First-principles data

We ran r²SCAN on monoclinic TiPN3 in C2/c and found that its effective electron mass at 28° to the [101] direction is 1.1 m_0, its effective electron mass at 7° to the [10−1] direction is 1.2 m_0 and its electron m* (∥ b) is 1.4 m_0.
We ran r²SCAN on monoclinic PtCuLa2O6 in P21/c and found that its me* (14° from c*) is 2.1 m_0, its electron m* (∥ b) is 2.5 m_0 and its me* at 14° from a is 3.5 m_0.
We ran r²SCAN on trigonal PtPdTeO6 in P-31c and found that its me* in the ab plane is 1.3 m_0 and its c-axis electron effective mass is 2.5 m_0.
When monoclinic Tl3NaCl6 in P21/c is calculated with r2SCAN+rVV10, the me* (6° from c*) is 1.2 m_0, the electron m* (∥ b) is 1.3 m_0 and the me* at 6° from a is 1.5 m_0.